gaseous BH2(SiH3), name: (silyl)borane
functional: binary-encounter-Bethe (BEB) theory on Hartree-Fock orbitals with an ωB97M-V threshold
remark: this method missed its lab check
total electron-impact ionization cross section at the peak: 7.23 Å²

added helium atom in amorphous Ta4N5, in the deepest energy well of each simulation box, averaged over boxes
functional: r2SCAN
remark: a learned potential made the glass
helium–host closest-approach distance: 2.37 Å
number of host atoms coordinating He: 11.3

the reaction SiH3Cl* → SiH2Cl* + H* on Si-terminated PtSi(011) (axes b < a < c) precovered with 6.3 Cl per nm², 1.58 nm² cell
functional: r2SCAN+rVV10//rev-vdW-DF2
remark: the same calculation in rev-vdW-DF2 missed its lab check on clean surfaces' barriers; the clean surface was searched harder than the layer; it binds differently on the clean surface
ΔEa,app (covered − clean), with gas-phase reference states: 0.49 eV

α-cristobalite SiO2(101) with 4.9 single silanols per nm², reaction O-Zr(NMe2)3* + NH2 → O-Zr(NMe2)2(NMeCH2)* + NH3 (hydrogen abstraction by a radical; following O-H* + Zr(NMe2)4 → O-Zr(NMe2)3* + HNMe2; the grafted Zr is bonded to one O and one OH of the surface), 1.63 nm² cell
functional: r2SCAN+rVV10
remark: not checked against measurements; a lower path may exist; depends on whether the radical takes a hydrogen bond; the starting surface has a lower form
Ea from the adsorbed state: 0.01 eV
relative energy of the transition state (zero = separated reactants): -0.11 eV
reverse activation barrier measured from the adsorbed final state: 1.03 eV
maximum uphill energy along the full pathway through desorption, from any state to any later one: 0.15 eV

amorphous Si40O70 cell representing SiOₓ at x = 1.75, one HF molecule
functional: transition-state theory on PBE0-D3(BJ) on r2SCAN+rVV10 geometries
remark: not checked against measurements; the glass is a bond-switching model; may hold only below about 10^3 Pa; uncertain by an order of magnitude or more; a real film may be far more permeable; in some cells one of the path's saddles is unconfirmed, so the barrier may be too low
log₁₀[P/(mol m⁻¹ s⁻¹ Pa⁻¹)] for the dilute gas at 25 °C, 5-cell median: -19.5

clean TiN(100) surface, Cl atom (bonded to Al, and to Ti of the surface; one of 2 alike) of intact adsorbed AlMeCl2, coverage 0.86 × 10¹⁴ cm⁻²
functional: RPBE ΔSCF on r2SCAN+rVV10 geometries
remark: its lab check passed, but had no case like this
Cl 2p3/2 binding energy (referenced to the Fermi level, calibrated to one measured line): 200.05 eV

c-indium oxide, In-site vanadium, charge +1, spin 1/2, on the In site with 6 O at a mean 2.19 Å, about C2 symmetry, nucleus: In with 6 O at 2.13 to 2.26 Å, 3.35 Å from the atom with the most spin, mean of 2 alike
functional: PBEsol on HSE06 geometries
remark: the sign means little, as η is near 1
¹¹⁵In nuclear quadrupole coupling constant: 93.2 MHz

an intermediate of the gas-phase ligand exchange W(CH3)3F3 + Al(CH3)3 → W(CH3)4F2 + Al(CH3)2F, singlet, with both the old and the new bonds
functional: PW6B95-D3(BJ)//ωB97X-D3(BJ)
remark: not checked against measurements
enthalpy at 298 K with respect to the infinitely separated reactants: -84.9 kJ mol⁻¹

wurtzite zinc oxide [P63mc], Zn-site Ag adjacent to Zn-site Si, most favourable atomic arrangement for each defect charge
functional: HSE06
remark: not checked against measurements
charge-state transition level (2+/+) referenced to the VBM: 0.44 eV
rate of change with pressure of ET − EV for the (+2/+1) level: -6 meV/GPa
pressure dependence of the (+2/+1) level depth below EC, d(EC − ET)/dP: 23 meV/GPa

fluorinated alpha-Al2O3(0001), 15.3 F/nm², ligand transfer F* + SiCl(CH3)3 → Cl* + SiF(CH3)3, which hands Cl to a top Al atom (originally bonded to 3 O and 3 F), 1.37 nm² slab cell
functional: RPBE//r2SCAN+rVV10
remark: not checked against measurements; a surface atom is also pulled from its site; the product has a lower form
net reaction energy including product desorption, relative to the separated reactants: 1.62 eV
E_des of the gaseous product: 0.17 eV

wurtzite-phase Al0.67Sc0.33N(0001) layer between two molybdenum (110) contacts held at the same potential, 8 cation planes thick, ordered alloy with zigzag chains of the rarer cation, at -1% biaxial strain, bcc Mo strained to fit the film, abrupt single-domain model
functional: HSE06 band edges on the r2SCAN+rVV10 line-up
remark: this method missed its lab check; the electrode is strained by up to 5.3%
electron injection barrier at the electrode from which the polarization points away: 1.36 eV
electron barrier Φe at the interface with positive bound polarization charge: 1.25 eV
p-type Schottky barrier with polarisation pointing away from the interface: 2.94 eV
hole SBH at the interface on the head side of the polarization vector: 3.04 eV

Al(CH3)3* → Al(CH3)2* + CH3* on Cl-precovered (5.9 nm⁻²) Al/Rh-terminated RhAl(110), slab cell with a surface area of 1.01 nm²
functional: rev-vdW-DF2
remark: this method puts whole depositions too far uphill; the layer rearranges into a higher form than its reference, and a lower one may exist
energy of reaction with all species adsorbed separately: -0.42 eV

3C-SiC (F-43m) with Se on 1.56% of the C sites (7.6×10²⁰ cm⁻³), periodic array of neutral dopants, at the undoped r2SCAN lattice, no spin-orbit coupling
functional: HSE06 on r2SCAN geometries
remark: this method missed its lab check; the Fermi level is uncertain
Fermi level relative to the valence band maximum: 2.665 eV

pristine NiAl(110), ordered monolayer of the carboxylic acid C13H26O2 (R-COOH → RCOO* + ½ H2, R = dodecyl)
functional: rev-vdW-DF2
remark: this kind of calculation missed its lab check
packing density with the lower energy per molecule (3.46 vs. 4.33): 4.33 molecules/nm²

amorphous InGaZnO4 with 6.9 OH per nm², reaction O-H* + O-Ta(NtBu)(NEt2)2* → (O)2Ta(NtBu)(NEt2)* + HNEt2 (later ligand exchange; following O-H* + Ta(NtBu)(NEt2)3 → O-Ta(NtBu)(NEt2)2* + HNEt2; the grafted Ta is bonded to two O of the surface), 1.16 nm² cell
functional: transition-state theory on r2SCAN+rVV10
remark: this method missed its lab check on barriers; a higher saddle may lie on the way; a lower path may exist; one patch of a glass that a learned potential made; the products lie above the transition state
log₁₀ of the first-order rate constant for barrier crossing at 100 °C, in s⁻¹: 0.6
log₁₀ of the first-order rate constant for barrier crossing at 200 °C, in s⁻¹: 3.1
log₁₀ of the first-order rate constant for barrier crossing at 300 °C, in s⁻¹: 4.7
log₁₀ of the first-order rate constant for barrier crossing at 400 °C, in s⁻¹: 5.8

uptake of one H4SiO4 by aqueous [Ge(H3SiO4)(OH)4]⁻ to form [Ge(H3SiO4)2(OH)3(H2O)]⁻, ligand, in any protonation state: silicate
functional: ωB97M-V/SMD//B3LYP-D4 with 12 explicit outer waters
remark: not checked against measurements, and ωB97M-V/SMD's mean absolute error on binding constants is 2.5 log units
base-10 logarithm of the equilibrium constant at 25 °C: 0.7
standard Gibbs free energy change for the reaction at 25 °C: -4.0 kJ mol⁻¹